| Crystal | Symmetry | Case | Theory | Remark | Result |
|---|---|---|---|---|---|
| Na5NpO6 | C2/m | +2.25% biaxial strain in the (100) plane, other dimensions held | PET-OMat-S+D3(BJ) (machine-learned potential) | - | total energy per atom referenced to zero strain 5.524 meV/atom; average in-plane stress (tensile positive) 2.949 GPa |
| orthorhombic NbBi3O7 | C222_1 | under biaxial strain of +2.4% in the (010) plane | CHGNet 0.3.0+D3(BJ) (machine-learned potential) | - | total energy per atom referenced to zero strain 7.103 meV/atom; average in-plane stress (tensile positive) 3.202 GPa |
| zircon lutetium vanadate | - | under biaxial strain of +3% in the (001) plane | PET-MAD-S 1.6 (machine-learned potential) | - | total energy per atom referenced to zero strain 16.99 meV/atom; average in-plane stress (tensile positive) 6.593 GPa |
| monoclinic Ti4Pb2O9F2 | C2/m | under biaxial strain of -1% in the (010) plane | PET-OMat-S (machine-learned potential) | - | total energy per atom referenced to zero strain 1.345 meV/atom; average in-plane stress (tensile positive) -1.682 GPa |
| monoclinic Co2Fe3Mn2 | Cm | applied [010]–[001] shear of +5.4% | r²SCAN | doubtful | total energy per atom referenced to zero strain 9.109 meV/atom; shear stress component 4.336 GPa |
| β-mercuric sulfide | - | -2.4% [111] uniaxial strain | rSCAN | - | total energy per atom referenced to zero strain 2.846 meV/atom; applied uniaxial stress (σ > 0 for tension) -1.376 GPa |
| monoclinic Cu2AgNi | P2/m | under biaxial strain of +2% in the (100) plane, other dimensions fixed | EAM (force field) | - | total energy per atom referenced to zero strain 8.063 meV/atom; average in-plane stress (tensile positive) 4.666 GPa |
| C2H6N10O2 | P-1 | +2% biaxial strain in the (001) plane, other dimensions held | rVV10 | - | total energy per atom referenced to zero strain 1.437 meV/atom; average in-plane stress (tensile positive) 1.180 GPa |
| monoclinic cadmium aluminum oxide | P2_1/m | under biaxial strain of +2% in the (001) plane | PET-MAD-S 1.6 (machine-learned potential) | - | total energy per atom referenced to zero strain 6.749 meV/atom; average in-plane stress (tensile positive) 5.688 GPa |
| ZrWCoSi2 | I-4m2 | +3% biaxial strain in the (001) plane | MACE-MPA-0 (machine-learned potential) | - | total energy per atom referenced to zero strain 15.15 meV/atom; average in-plane stress (tensile positive) 5.107 GPa |
| rhombohedral GaAgMgBa | R3m | +3.6% [0001] uniaxial strain | r²SCAN | doubtful | total energy per atom referenced to zero strain 5.930 meV/atom |
| cubic manganese aluminum | Pm-3m | -0.75% [111] uniaxial strain | CHGNet 0.3.0 (machine-learned potential) | - | total energy per atom referenced to zero strain 0.232 meV/atom; applied uniaxial stress (σ > 0 for tension) -0.792 GPa |